{"formula": "isolated neutral Ne–W diatomic system", "case": "head-on approach along the lowest potential curve found, at the stated c.m. energy", "xc": "scalar-relativistic ωB97M-V", "remark": "not checked against measurements", "minimum approach distance at an energy of 1000 eV [angstrom]": 0.512, "minimum approach distance at an energy of 3000 eV [angstrom]": 0.3506}
{"formula": "adsorbate-free Ru(0001)", "case": "Si atom (bonded to 3 Cl and Si; one of 2 alike) of intact adsorbed Si2Cl6, at a coverage of 0.99/nm²", "xc": "PBEsol ΔSCF on r2SCAN+rVV10 geometries", "remark": "not checked against measurements; at best metastable, as a reacted form is lower", "Si 2p3/2 core-level shift relative to Si bonded to 3 Cl and one Si in gas-phase Si2Cl6 after adding the work function of the adsorbate-free surface [eV]": -1.24}
{"formula": "bare (0001)-oriented α-Al2O3 substrate", "case": "ordered monolayer of the amine C8H19N (R-NH2 → RNH2*, R = octyl), 5.11 molecules/nm², 1 per cell", "xc": "rev-vdW-DF2", "remark": "not checked against measurements", "SAM formation energy per molecule vs the unfunctionalized surface and gas-phase precursor (negative if exothermic) [eV]": -2.03, "reaction energy per unit area relative to the uncoated surface and gas-phase molecules (negative = favorable) [eV/nm²]": -10.4}
{"formula": "bare Cu(111) substrate", "case": "ordered monolayer of the phosphonic acid C12H27O3P (R-PO(OH)2 → RPO3* + H2, R = dodecyl)", "xc": "BEEF-vdW on rev-vdW-DF2 geometries", "remark": "not checked against measurements; a small difference, which magnifies errors", "differential reaction energy per molecule from 3.64 to 4.55 molecules/nm² (negative = favorable) [eV]": -2.3}
{"formula": "gas-phase dissociation GaMe2(CH2SiMe3) → GaMe2 + CH2SiMe3", "xc": "r2SCAN-D4//ωB97X-D3(BJ)", "remark": "not checked against measurements", "ΔE_diss(0 K) [eV]": 3.06}
{"formula": "HfSiO4", "sg": "I41/amd", "case": "interstitial H, net spin 1 μB at charge 0 and 0 μB at charge -1", "xc": "DD-r2SCAN", "remark": "one charge is never the lowest (negative U); one vibration describes it poorly; such values missed their lab check", "Huang–Rhys S of the final charge state 0 after a vertical transition at the geometry of charge state -1": 51, "1D effective phonon energy ħΩ, charge 0, 0/-1 CCD [meV]": 39, "Huang–Rhys S of the final charge state -1 after a vertical transition at the geometry of charge state 0": 53, "1D effective phonon energy ħΩ, charge -1, 0/-1 CCD [meV]": 50, "0 K emission peak width (FWHM) for capture of a CBM electron by the 0 charge state [eV]": 0.85, "photoluminescence linewidth at 0 K for recombination of a valence-band hole with the defect in charge state -1 [eV]": 0.67}
{"formula": "SiH2Br2 adsorbed on Si-terminated C54-TiSi2(111)", "xc": "rev-vdW-DF2", "remark": "this method missed its lab check; some starts fell apart, so it may be short-lived", "adsorption energy ΔE_ads (exothermic negative) [eV]": -0.59, "E_form (ref. HBr(g), SiH4(g), H2(g)) [eV]": -2.11}
{"formula": "perovskite CaTiO3 with 2 Ta for Ti and 1 Ca vacancy in 8 formula units", "case": "lowest arrangement found, stress-free, space group P1, pseudocubic axes a ≤ b ≤ c", "xc": "PBEsol", "remark": "not checked against measurements", "a-axis lattice constant [angstrom]": 3.816, "unit cell parameter b [angstrom]": 3.817, "cell length c [angstrom]": 3.846, "V/f.u. [Å^3]": 55.99, "⟨B–X–B⟩ angle (B = octahedral cation, X = bridging anion) [°]": 153.7, "maximum deviation of the cell angles from 90° [°]": 1.2}
{"formula": "single Cr atom on suspended single-layer 1T-TiS2 with one V_S in the top face", "xc": "HSE06+rVV10 on r2SCAN+rVV10 geometries", "remark": "the same calculation in r2SCAN+rVV10 missed its lab check; a site away from the opening is lower", "depth of the deepest binding site below the free-atom energy (positive if bound) [eV]": 2.73, "energy relative to an adatom on the pristine sheet at its deepest site [eV]": 0.00}
{"formula": "2H-tungsten(IV) sulfide", "sg": "No. 194", "case": "tungsten vacancy, 2H polytype, at the measured lattice, charge 0, atom: S with 2 W at 2.34 to 2.39 Å, 2.4 Å from the defect", "xc": "r2SCAN", "S Bader charge q (ground state) [e]": -0.60, "change in S Bader charge relative to the perfect crystal [e]": 0.08}
{"formula": "monoclinic hafnium(IV) oxide", "sg": "No. 14", "case": "hafnium-site tin, neutral defects at 1e20 cm⁻³", "xc": "r2SCAN + T-matrix and Boltzmann transport", "remark": "this method missed its lab check; the host's anharmonic force constants fit less well than usual", "average phonon-defect scattering rate at 1.5 THz due to force-constant changes only [ns⁻¹]": 1.4, "average phonon-defect scattering rate at 2 THz due to force-constant changes only [ns⁻¹]": 6.2, "average phonon-defect scattering rate at 3 THz due to force-constant changes only [ns⁻¹]": 17, "average phonon-defect scattering rate at 4 THz due to force-constant changes only [ns⁻¹]": 12, "average phonon-defect scattering rate at 6 THz due to force-constant changes only [ns⁻¹]": 10, "average phonon-defect scattering rate at 8 THz due to force-constant changes only [ns⁻¹]": 22}
{"formula": "a-Si3N4 slab terminated by NH2 (4.3 nm⁻²) and NH (4.3 nm⁻²)", "case": "reaction [C4H7O2]* + Ru(EtCp)2 → EtCp* + [C4H7O2]Ru(EtCp) (Ru(EtCp)2 = bis(ethylcyclopentadienyl)ruthenium) at a full inhibitor layer of butanoic acid (bound by nPrCOOH + NH2* → C4H7O2* + NH3; 4.3 per nm²), less one molecule per cell,, 1.16 nm² surface unit cell, gas-phase pressure of 10 Pa", "xc": "transition-state theory on HSE06-D3(BJ)//r2SCAN+rVV10", "remark": "not checked against measurements; from a constrained structure, not a true saddle; its edge-sharing tetrahedra may be unusually reactive; one patch of a glass that a learned potential made; the final products' energy is unknown; the slab has a lower form; with estimated vibrations", "log10 of the net rate per site in s⁻¹ at 150 °C, for this reaction in the absence of competing ones": -59.6, "log10 of the net rate per site in s⁻¹ at 250 °C, for this reaction in the absence of competing ones": -48.5, "log10 of the net rate per site in s⁻¹ at 350 °C, for this reaction in the absence of competing ones": -40.9}
{"formula": "BCl3/TiN(100) adsorption system with a bare substrate", "case": "adsorbed as the whole molecule, 0.86 per square nanometre", "xc": "vdW-DF2", "remark": "the same calculation in r2SCAN+rVV10 missed its lab check", "adsorbate binding energy E_b (more negative = stronger binding) [eV]": -1.74}
{"formula": "aqueous cleavage of the Si-O bond of Si(OH)3-OAl(OH)3⁻ (a cluster model of a silicate of Al) by acid hydrolysis with H3O⁺", "case": "plus 3 explicit H2O, etchant conc. 1 M, proceeding associatively", "xc": "PBE0-D3(BJ)/SMD//B3LYP-D4", "remark": "this method missed its lab check; the metal has fewer neighbors than in many solids, so may react far more easily than its film; the metal may hold too few waters; forms with a further bridge, which can be much lower, were left out", "ΔG‡ at 25 °C (maximum rise in G from the reactants or any prior minimum) [kJ/mol]": 85.8, "log10 of the Eyring rate constant per bond (s⁻¹) at 25 °C and 1 M etchant": -2.2}
{"formula": "LuRh3B2 (lutetium rhodium boride)", "sg": "No. 191", "case": "DFT-r2SCAN optimised crystal structure", "xc": "HSE06 + Boltzmann transport with a constant mean free path", "remark": "the same calculation in r2SCAN missed its lab check; may not be converged; so anisotropic that a polycrystal's value can lie far from the mean", "Hall carrier density at 295 K from the absolute value of the average Hall coefficient [×10²² cm⁻³]": 1.31, "μ_H/λ at 295 K (mean free path λ in nm) [cm2/V·s]": 3.80}
{"formula": "wurtzite AlN alloyed with B and Lu at 4.17% and 4.17% of the cation sites, respectively", "case": "0 GPa, Al44B2Lu2N48 quasirandom supercell, single configuration", "xc": "r2SCAN+rVV10", "remark": "not checked against measurements", "a-axis lattice constant [angstrom]": 3.107, "c-axis length [angstrom]": 4.968}